Computed values

We ran r²SCAN with semicore states on an In atom (bonded to 6 O at 2.16 to 2.23 Å) in InGaZnO4 in the amorphous state (defect-free, quenched sample 2) (remark: such values missed their lab check, which had only other elements; a learned potential made the glass; the sign means little, as η is near 1) and found that its quadrupole coupling C_Q of ¹¹⁵In is -85 MHz.
When an In atom (bonded to 6 O; 3.08 Å from the defect) at interstitial H (charge -1; as H on metal; nearest metals Ga at 1.8 Å, In at 2.0 Å, Zn at 2.4 Å, In at 2.5 Å and Ga at 2.8 Å) in amorphous In-Ga-Zn oxide (In:Ga:Zn = 3:2:1) is calculated with HSE06 on r²SCAN geometries (remark: such values missed their lab check, which had only other elements; a learned potential made the glass; usually not the lowest form at this charge; includes a lasting rearrangement of the glass), the quadrupole coupling C_Q of ¹¹⁵In is 182 MHz.
When an In atom (with a share of the trapped electrons; neighbours O at 2.09, 2.12 and 2.15 Å; nearest metal Zn at 2.65 Å; 2.56 Å from the defect) at interstitial H (charge -1; as a hydroxyl; nearest metals In at 2.5 Å, In at 2.6 Å, Zn at 2.6 Å, Zn at 2.8 Å and In at 2.9 Å) in amorphous 1:1:2 indium-gallium-zinc oxide is calculated with r2SCAN (remark: such values missed their lab check, which had only other elements; a learned potential made the glass; metals trap two of the electrons, and in HSE06 such forms are almost never as stable as charge +1), the quadrupole coupling C_Q of ¹¹⁵In is 267 MHz and the field-gradient asymmetry η is 0.48.
When an In atom (bonded to 5 O; to 6 O without the defect; 2.34 Å from the defect) at an O vacancy (charge 0; the missing O was bonded to 2 In and 2 Zn; nearest metals Zn at 1.6 Å, In at 2.0 Å, Zn at 2.1 Å, In at 2.3 Å and Zn at 3.4 Å) in amorphous indium zinc oxide with an atomic In:Zn ratio of 1:1 is calculated with r2SCAN (remark: such values missed their lab check, which had only other elements; a learned potential made the glass; it may ionize in a larger cell), the quadrupole coupling C_Q of ¹¹⁵In is -236 MHz and the field-gradient asymmetry η is 0.11.
We ran HSE06 on r²SCAN geometries on an In atom (bonded to 6 O; 3.85 Å from the defect) at an O vacancy (charge +2; the missing O was bonded to 4 In and 1 Ga; nearest metals Ga at 2.2 Å, In at 2.2 Å, In at 2.4 Å, In at 2.5 Å and In at 2.6 Å) in amorphous In-Ga oxide (In:Ga = 3:1) (remark: such values missed their lab check, which had only other elements; a learned potential made the glass; includes a lasting rearrangement of the glass) and found that its quadrupole coupling C_Q of ¹¹⁵In is -296 MHz.
When an In atom (with a share of the trapped electrons; neighbours O at 2.10, 2.37 and 2.41 Å; nearest metal In at 3.01 Å; 1.69 Å from the defect) at an O vacancy (charge 0; the missing O was bonded to 3 In and 1 Zn; nearest metals In at 1.7 Å, In at 1.9 Å, Zn at 2.2 Å, In at 2.7 Å and In at 3.5 Å) in amorphous 5:1:3 indium-gallium-zinc oxide is calculated with LAK on r²SCAN geometries (remark: such values missed their lab check, which had only other elements; a learned potential made the glass), the quadrupole coupling C_Q of ¹¹⁵In is -377 MHz and the field-gradient asymmetry η is 0.38.
When an In atom (bonded to 5 O and 1 H; to 6 O without the defect; 2.26 Å from the defect) at an O vacancy holding two H (charge +2; as one H on metal and a hydroxyl; the missing O was bonded to 4 In; nearest metals In at 2.0 Å, In at 2.3 Å, In at 2.4 Å, In at 2.7 Å and In at 3.6 Å) in amorphous 2:1:1 indium-gallium-zinc oxide is calculated with HSE06 on r²SCAN geometries (remark: such values missed their lab check, which had only other elements; a learned potential made the glass), the quadrupole coupling C_Q of ¹¹⁵In is 320 MHz.
We ran r2SCAN on an In atom (bonded to 6 O; 3.54 Å from the defect) at an O vacancy (charge 0; the missing O was bonded to 3 In and 1 Ga; nearest metals In at 1.7 Å, Ga at 1.7 Å, In at 2.6 Å, In at 2.8 Å and In at 3.5 Å) in amorphous 3:1:1 indium-gallium-zinc oxide (remark: such values missed their lab check, which had only other elements; a learned potential made the glass) and found that its quadrupole coupling C_Q of ¹¹⁵In is -146 MHz and its field-gradient asymmetry η is 0.74.
When an In atom (bonded to 6 O; 3.16 Å from the defect) at an O vacancy holding one H (charge -1; as H on metal; the missing O was bonded to 1 In and 3 Zn; nearest metals Zn at 1.5 Å, Zn at 2.0 Å, Zn at 2.1 Å, In at 2.1 Å and In at 3.5 Å) in amorphous indium zinc oxide with an atomic In:Zn ratio of 1:3 is calculated with LAK on r²SCAN geometries (remark: such values missed their lab check, which had only other elements; a learned potential made the glass; it may ionize in a larger cell; metals trap two of the electrons, and in HSE06 such forms are almost never as stable as charge +1), the quadrupole coupling C_Q of ¹¹⁵In is -337 MHz.
When an In atom (bonded to 6 O at 2.10 to 2.21 Å) in amorphous In-Ga-Zn oxide (In:Ga:Zn = 1:2:1) (defect-free, quenched sample 2) is calculated with HSE06 on r²SCAN geometries (remark: such values missed their lab check, which had only other elements; a learned potential made the glass; the sign means little, as η is near 1), the quadrupole coupling C_Q of ¹¹⁵In is -88 MHz.
When an In atom (neighbours O at 2.04, 2.07, 2.11, 2.19 and 2.34 Å; nearest metal Ga at 3.31 Å; 2.31 Å from the defect) at an O vacancy (charge +2; the missing O was bonded to 3 In; nearest metals In at 2.3 Å, In at 2.4 Å, In at 2.7 Å, Ga at 3.0 Å and Zn at 3.1 Å) in amorphous 4:2:3 indium-gallium-zinc oxide is calculated with HSE06 on r²SCAN geometries (remark: such values missed their lab check, which had only other elements; a learned potential made the glass; includes a lasting rearrangement of the glass), the quadrupole coupling C_Q of ¹¹⁵In is -385 MHz and the field-gradient asymmetry η is 0.43.
We ran r2SCAN on an In atom (bonded to 5 O; 3.72 Å from the defect) at an O vacancy holding one H (charge +1; as H on metal; the missing O was bonded to 1 In, 1 Ga and 2 Zn; nearest metals Ga at 1.8 Å, Zn at 2.0 Å, In at 2.1 Å, Zn at 2.7 Å and Zn at 3.0 Å) in amorphous 5:1:6 indium-gallium-zinc oxide (remark: such values missed their lab check, which had only other elements; a learned potential made the glass) and found that its quadrupole coupling C_Q of ¹¹⁵In is 278 MHz and its field-gradient asymmetry η is 0.52.